DFT results

At the DFT (r2SCAN) level, the (100) surface of tetragonal WO3 (P4/ncc) (10.5 Å film) shows a mean distance to the nearest neighbour of 1.776 Å, a distance between the film's outermost nuclei of 10.46 Å and a shortest distance between two atoms of 1.696 Å.